First-principles data

WC predicts that ScAlN2 [P4/mmm] has a calculated band gap of 0.61 eV.